Simulation summary

β-Ga2O3 (C2/m), Re on Ga's site, on the Ga site with 6 O neighbours at a mean 2.00 Å, net spin 2 μB at charge +2 and 3 μB at charge +1 by DD-r2SCAN (remark: such values missed their lab check) -> relaxation energy (charge +2, from the geometry of charge +1) 1.03 eV, Huang Rhys factor (charge +2, from the geometry of charge +1) 19, effective phonon energy (charge +2, along the +2/+1 configuration coordinate) 48 meV, relaxation energy (charge +1, from the geometry of charge +2) 1.08 eV, Huang Rhys factor (charge +1, from the geometry of charge +2) 20, effective phonon energy (charge +1, along the +2/+1 configuration coordinate) 48 meV
Cl_i in a-In-Ga-Zn-O (In:Ga:Zn = 1:3:2), at a site hosting a chloride anion at q = -1, Cl coordinated to two Ga (2.35 Å, 2.55 Å), EF = EC, ½Cl₂ reference by DD-PBE0 (remark: a learned potential made the glass; not checked against measurements; one site in one model; includes a lasting rearrangement of the glass) -> formation energy (charge -1) -1.58 eV
P interface diffusion at the Ru(0001) ∥ TiN(111) CSL interface (N termination), commensurate 16:13 interface supercell, rotated 13.9°, TiN strained 0.3%/0.3% by DFT (r2SCAN) (remark: this method missed its lab check; an idealized interface) -> energy of the substitutional P above the most stable state of P there 0.00 eV, energy of the pair of substitutional P and a vacancy on Ru sites above the most stable state of P there 0.64 eV, energy of the P interstitial or interstitialcy above the most stable state of P there 1.57 eV
RuAl(110) surface carrying 9.0 F atoms per nm² on its terrace, etch step *RuF4 + *F → RuF5(g) (the Ru is an adatom, and takes F from the terrace), 1.00 nm² slab cell by rev-vdW-DF2//r2SCAN+rVV10 (remark: not checked against measurements; includes a rearrangement of the surface; its electronic state is in doubt; other bonds change too; r2SCAN+rVV10's magnetism here may be an artefact; the initial surface has a lower form) -> reaction energy (to the adsorbed products, before desorption) -1.21 eV